{"formula": "YCoIr", "sg": "Imma, no. 74", "xc": "r2SCAN meta-GGA", "local magnetic moment on Y [μ_B]": -0.12, "local magnetic moment on Co [μ_B]": 1.83, "local magnetic moment on Ir [μ_B]": 0.27}
{"formula": "Zr7Bi2", "sg": "P-62m, no. 189", "xc": "r2SCAN meta-GGA", "closest Zr–Zr contact distance [Å]": 2.78, "Zr–Bi nearest-neighbor distance [Å]": 3.03}
{"formula": "NbCoNiB2", "sg": "I-4m2, no. 119", "xc": "r2SCAN meta-GGA", "shear elastic modulus [GPa]": 195, "tensile modulus [GPa]": 480, "Poisson coefficient": 0.23, "ρ [g/cm3]": 8.05, "B [GPa]": 295, "elastic anisotropy index Aᵁ": 0.20}
{"formula": "Sc5As2Te2", "sg": "Cmce, no. 64", "xc": "r2SCAN meta-GGA", "Sc–As nearest-neighbor distance [Å]": 2.72, "Sc–Te nearest-neighbor distance [Å]": 2.89}
{"formula": "Sr2Ni3CuAs4", "sg": "P-4m2, no. 115", "xc": "r2SCAN meta-GGA", "reflectance dip wavelength [nm]": 480, "reflectance R(λ_dip) [%]": 22}
{"formula": "TiVCr", "sg": "I4mm, no. 107", "xc": "r2SCAN meta-GGA", "DOS at the Fermi level [per eV per atom]": 0.91}
{"formula": "FePt9In2", "sg": "P4/mmm, no. 123", "xc": "r2SCAN meta-GGA", "ωp [eV]": 4.10, "rms band velocity at the Fermi level [×10⁵ m/s]": 3.94, "electrical resistivity times electron MFP [×10⁻¹⁶ Ω m²]": 13.0, "smallest intraband plasma frequency [eV]": 3.67, "highest plasma frequency ωp in any direction [eV]": 4.29, "resistivity–mean free path product along the best axis [×10⁻¹⁶ Ω m²]": 11.9}
{"formula": "NiPd3Ge4", "sg": "Pm, no. 6", "xc": "r2SCAN meta-GGA", "ωp [eV]": 4.93, "rms band velocity at the Fermi level [×10⁵ m/s]": 7.31, "electrical resistivity times electron MFP [×10⁻¹⁶ Ω m²]": 15.4, "smallest intraband plasma frequency [eV]": 4.41, "highest plasma frequency ωp in any direction [eV]": 5.19, "resistivity–mean free path product along the best axis [×10⁻¹⁶ Ω m²]": 13.2}